Simulation summary

4H-SiC, complex of an O-for-C substitution and a Ti-for-Si substitution, 4H polytype, charge -1, Cs symmetry, local vibrational mode: the only one, in a phonon gap
functional: RPBE at r2SCAN's lattice
remark: its lab check passed, but had no case like this
harmonic wavenumber: 631 cm-1

normal-density amorphous SiO2 generated by bond switching, reaction Si-O + HBr → Si-Br + H-O of one molecule with one Si-O bond, one representative site, d(Si–O) = 1.6 Å, ∠Si–O–Si = 147°, attacked Si bound to 4 O, leaving O to 2 Si
functional: r2SCAN+rVV10
remark: not checked against measurements; the glass is a bond-switching model
energy of the molecule beside the bond before it reacts (relative to the free gas and the empty glass): 0.02 eV

In-Ga-O in the amorphous phase (In:Ga at. ratio 3:1), In atom (bonded to 6 O; 3.49 Å from the defect) at interstitial H (charge +1; as a hydroxyl; nearest metals In at 2.5 Å, In at 2.7 Å, In at 2.9 Å, In at 3.2 Å and In at 3.3 Å)
functional: HSE06 on r2SCAN geometries
remark: such values missed their lab check, which had only other elements; a learned potential made the glass
quadrupole coupling C_Q of ¹¹⁵In: 196 MHz

θ-Al2O3 [C2/m, no. 12], complex of a N-for-O substitution and a N-for-O substitution, charge -1, spin 1/2, on the O site with 3 Al at a mean 1.79 Å and the O site with 3 Al at a mean 1.79 Å, about C2h symmetry, nucleus: O with 4 Al at 1.80 to 2.05 Å, 2.79 Å from the atom with the most spin, mean of 4 alike
functional: r2SCAN on HSE06 geometries
remark: this charge is never the stable one
quadrupole coupling eQVzz/h of ¹⁷O: 1.19 MHz
net spin on the atom (in its Voronoi cell): -0.003 electrons